[HSE06-D3(BJ)//r2SCAN+rVV10] hydroxylated monoclinic ZrO2(-111), with 4.5 bridging OH per nm², reaction Zr(NMe2)4 → Zr(NMe2)4* (between the inhibitors; Zr(NMe2)4 = tetrakis(dimethylamido)zirconium) at a full inhibitor layer of butanethiol (bound by BuSH + OH* → C4H9S* + H2O; 3.0 per nm²), less one molecule per cell,, 1.33 nm² cell (remark: not checked against measurements; a lower path may exist; the top may be a constrained point on the way into the layer): transition-state energy (relative to the separated reactants) = -1.11 eV, activation barrier (from the adsorbed state) = 0.58 eV
[r2SCAN+rVV10] amorphous SiO₂ with 4.1 OH/nm², reaction O-H* + Al(iBu)3 → O-Al(iBu)2* + isobutane (Al(iBu)3 = triisobutylaluminium) at a full inhibitor layer of (dimethylamino)trimethylsilane (bound by SiMe3(NMe2) + H* → SiC3H9* + C2H7N; 2.8 per nm²), less one molecule per cell,, 1.45 nm² cell (remark: one patch of a glass that a learned potential made; the slab has a lower form): Bader charge of the reacting O atom at the transition state = -1.56 e, Bader charge of the reacting H atom at the transition state = 0.54 e, Bader charge of the reacting Al atom at the transition state = 2.40 e, Bader charge of the reacting C atom at the transition state = -0.65 e
[transition-state theory on ωB97M-V//r2SCAN+rVV10] amorphous HfO₂ with 6.7 OH/nm², diethylzinc adsorbed on a full inhibitor layer of aniline (bound by aniline + OH* → C6H6N* + H2O; 4.2 per nm²), less one molecule per cell,, 1.19 nm² cell, gas at 10 Pa (remark: not checked against measurements; one patch of a glass that a learned potential made; with estimated vibrations): log10 of the equilibrium fractional coverage by the intact molecule, ignoring reactions (250 °C) = -5.2
[ωB97M-V//r2SCAN+rVV10] Si₀.₅Ge₀.₅(100)-(2×1):H (1 H per dimer atom), reaction Ge-H* + SiCl4 → Ge-Cl* + SiHCl3, 1.22 nm² cell (remark: not checked against measurements; one random arrangement of the alloy): reaction energy (from the separated reactants to the adsorbed products) = -0.29 eV, reaction energy (from the separated reactants to the separated products) = 0.10 eV, desorption energy of the gaseous product = 0.39 eV
[RPBE//r2SCAN+rVV10] clean TiN(100) surface, H2 adsorbed on a full inhibitor layer of butanoic acid (bound by nPrCOOH → C4H7O2* + ½ H2; 5.6 per nm²), 1.78 nm² cell (remark: r2SCAN+rVV10 missed its lab check on layers' densities and losses): molecular adsorption energy (negative if bound) = 0.10 eV
[transition-state theory on rev-vdW-DF2//r2SCAN+rVV10] bare copper(111), RuO4 adsorbed on a full inhibitor layer of isopropanol (bound by iPrOH → C3H7O* + ½ H2; 3.4 per nm²), 1.48 nm² cell (remark: not checked against measurements; the inhibitors move aside, over an unknown barrier; with estimated vibrations): Arrhenius activation energy of molecular desorption (250 °C) = 2.57 eV, log10 of the rate constant of molecular desorption in s⁻¹ (150 °C) = -13.7, log10 of the rate constant of molecular desorption in s⁻¹ (250 °C) = -7.8, log10 of the rate constant of molecular desorption in s⁻¹ (350 °C) = -3.8
[transition-state theory on rev-vdW-DF2//r2SCAN+rVV10] bare tungsten(110), reaction MoO2(acac)2 → MoO(acac)2* + O* (MoO2(acac)2 = bis(acetylacetonato)dioxomolybdenum) at a full inhibitor layer of butanethiol (bound by BuSH → C4H9S* + ½ H2; 6.1 per nm²), less one molecule per cell,, 1.48 nm² cell, gas at 10 Pa (remark: not checked against measurements; from a constrained structure, not a true saddle; the inhibitors move aside, over an unknown barrier; the product can fall back, so it assumes a further step that takes 1 s; the reference layer relaxed to a lower form; the top may be a constrained point on the way into the layer; with estimated vibrations): log10 of the net rate per site in s⁻¹, ignoring competing reactions (150 °C) = -39.0, log10 of the net rate per site in s⁻¹, ignoring competing reactions (250 °C) = -35.3, log10 of the net rate per site in s⁻¹, ignoring competing reactions (350 °C) = -32.7
[ωB97M-V//r2SCAN+rVV10] amorphous Al2O3 with 7.2 OH per nm², reaction [C6H6N]* + GaCl3 → Cl* + [C6H6N]GaCl2 at a full inhibitor layer of aniline (bound by aniline + OH* → C6H6N* + H2O; 4.5 per nm²), 1.11 nm² cell (remark: not checked against measurements; one patch of a glass that a learned potential made; the slab has a lower form): reaction energy (from the separated reactants to the separated products) = 0.31 eV
[transition-state theory on r2SCAN+rVV10] amorphous WO3 with 4.1 OH per nm² (a model of tungsten's native oxide), reaction C6H11O* + H2O → C6H12O + OH* at a full inhibitor layer of 3-hexyne (bound by hexyne + H* → C6H11*; 2.7 per nm²), 1.46 nm² cell, gas at 10 Pa (remark: this method missed its lab check on layers' densities and losses; one patch of a glass that a learned potential made; the loss may only thin the layer): log10 of the net rate per site in s⁻¹, ignoring competing reactions (150 °C) = -13.1, log10 of the net rate per site in s⁻¹, ignoring competing reactions (250 °C) = -10.6, log10 of the net rate per site in s⁻¹, ignoring competing reactions (350 °C) = -8.8, log10 of the net rate per site in s⁻¹, ignoring competing reactions (450 °C) = -7.6
[transition-state theory on rev-vdW-DF2//r2SCAN+rVV10] bare rhodium(111), reaction Ru(tmm)(CO)3 → C7H5O3Ru* + H* (by C-H scission; Ru(tmm)(CO)3 = tricarbonyl(trimethylenemethane)ruthenium) at a full inhibitor layer of (dimethylamino)trimethylsilane (bound by SiMe3(NMe2) → SiC5H14N* + ½ H2; 2.0 per nm²), less one molecule per cell,, 0.99 nm² cell, gas at 10 Pa (remark: not checked against measurements; its electronic state is in doubt; r2SCAN+rVV10's magnetism here may be an artefact; with estimated vibrations): log10 of the reverse rate constant in s⁻¹ (250 °C) = 7.0, log10 of the reaction probability per collision (250 °C) = 0.0
[transition-state theory on rev-vdW-DF2//r2SCAN+rVV10] Cu2O(100) with 5.6 bridging OH per nm² (a model of copper's native oxide), carrying the product of O-H* + Mo(NtBu)2(NMe2)2 → O-Mo(NtBu)2(NMe2)* + HNMe2, reaction Mo(NtBu)2(NMe2)* + H2 → MoH(NtBu)2* + HNMe2, 1.43 nm² cell, gas at 10 Pa (remark: not checked against measurements; a higher saddle may lie on the way; an approximate top, which may be no true saddle): log10 of the net rate per site in s⁻¹, ignoring competing reactions (150 °C) = -7.7, log10 of the net rate per site in s⁻¹, ignoring competing reactions (250 °C) = -5.8, log10 of the net rate per site in s⁻¹, ignoring competing reactions (350 °C) = -4.5, log10 of the net rate per site in s⁻¹, ignoring competing reactions (450 °C) = -3.5
[r2SCAN+rVV10] F/NH-terminated amorphous Si₃N₄ (4.3 F nm⁻², 4.3 NH nm⁻²), reaction N-H* + Hf(OtBu)4 → N-Hf(OtBu)3* + tBuOH (Hf(OtBu)4 = tetrakis(tert-butoxo)hafnium), 1.16 nm² cell (remark: crowded by its periodic images; one patch of a glass that a learned potential made; the slab has a lower form): Bader charge of the reacting H atom at the transition state = 0.56 e, Bader charge of the reacting Hf atom at the transition state = 2.65 e, Bader charge of the reacting O atom at the transition state = -1.22 e
[transition-state theory on optB88-vdW//r2SCAN+rVV10] bare ruthenium(0001), reaction TiBr4 → TiBr3* + Br* at a full inhibitor layer of (dimethylamino)trimethylsilane (bound by SiMe3(NMe2) → SiC5H14N* + ½ H2; 1.9 per nm²), 1.57 nm² cell, gas at 10 Pa (remark: not checked against measurements; from a constrained structure, not a true saddle; the adsorbed precursor is ionized, so this holds only at about one per cell; the inhibitors move aside, over an unknown barrier; the product can fall back, so it assumes a further step that takes 1 s; the top may be a constrained point on the way into the layer; with estimated vibrations): log10 of the net rate per site in s⁻¹, ignoring competing reactions (250 °C) = 3.8, log10 of the net rate per site in s⁻¹, ignoring competing reactions (400 °C) = 3.0, log10 of the net rate per site in s⁻¹, ignoring competing reactions (550 °C) = 1.0
[transition-state theory on rev-vdW-DF2//r2SCAN+rVV10] clean NiSi(010) (Pnma setting, b the shortest axis), reaction MoCl5 → MoCl4* + Cl* at a full inhibitor layer of butanethiol (bound by BuSH → C4H9S* + H*; 4.4 per nm²), less one molecule per cell,, 1.13 nm² cell, gas at 10 Pa (remark: not checked against measurements; an unconfirmed saddle; the product can fall back, so it assumes a further step that takes 1 s; the reference layer relaxed to a lower form; the slab has a lower form; with estimated vibrations): log10 of the net rate per site in s⁻¹, ignoring competing reactions (250 °C) = -1.7, log10 of the net rate per site in s⁻¹, ignoring competing reactions (400 °C) = -3.9, log10 of the net rate per site in s⁻¹, ignoring competing reactions (550 °C) = -5.7
[transition-state theory on r2SCAN+rVV10] bare molybdenum(110), reaction C9H13O3Si* + H2 → SiPh(OMe)3 + H* at a full inhibitor layer of trimethoxy(phenyl)silane (bound by SiPh(OMe)3 → SiC9H13O3* + ½ H2; 1.3 per nm²), 1.54 nm² cell, gas at 10 Pa (remark: this method missed its lab check on layers' densities and losses; a barrierless path may exist; the loss may only thin the layer): log10 of the net rate per site in s⁻¹, ignoring competing reactions (150 °C) = -37.4, log10 of the net rate per site in s⁻¹, ignoring competing reactions (250 °C) = -25.9, log10 of the net rate per site in s⁻¹, ignoring competing reactions (350 °C) = -18.1, log10 of the net rate per site in s⁻¹, ignoring competing reactions (450 °C) = -12.6
[transition-state theory on optB88-vdW//r2SCAN+rVV10] hydroxylated rutile SnO₂(110), with 4.7 terminal OH and 4.7 bridging OH per nm², reaction O-H* + HfCp(NMe2)3 → O-Hf(C5H5)(NMe2)2* + HNMe2 (HfCp(NMe2)3 = (cyclopentadienyl)tris(dimethylamido)hafnium), 1.29 nm² cell, gas at 10 Pa (remark: r2SCAN+rVV10 missed its lab check on sticking probabilities; an upper limit; no saddle was found; sensitive to the slab's thickness): log10 of the reaction probability per collision (250 °C) = 0.0